- Ga7P3AsSb3 in P1, neutral Ga vacancy (site 2 of 7), 42-atom cell: vdW-DF2 (remark: doubtful) total spin moment per cell 0.069 μB, largest atomic spin magnetic moment 0.006 μB